Computed values

LaAl2Ge2 (space group P-3m1), +1.5% biaxial strain in the (0001) plane, other dimensions held by PBEsol -> mean distance to the nearest neighbour 2.686 Å, shortest distance from Al to its first shell of neighbours 2.576 Å, longest distance from Al to its first shell of neighbours 2.583 Å